DFT results

Q: What does vdW-DF-cx give for AlZn2Cd4 [I4/mmm] (remark: doubtful: it relaxed to a cell whose proportions differ from the given one's by over 8%)?
A: The formation energy per atom is 0.18 eV per atom.

Q: What does DFT (PBEsol) give for InRbI2 [C2/c]?
A: The formation energy per atom is -1.08 eV per atom.